| crystal | space group | system | method | theoretical band gap [eV] |
|---|---|---|---|---|
| Li1 S1 Sc1 Se1 | P3m1 | (4,4) superlattice | DFT-HSE06 | 1.68 |
| Cs1 Se3 Ta1 | P6₃mc | - | DFT-PBE | 0.15 |
| WMoSe2Te2 | P3m1 | - | GW (G0W0@PBE) | 1.06 |
| Se1 Te1 W1 | - | 2D form, bilayer, 0° twist, Te at the hollow site | DFT-HSE06 | 1.34 |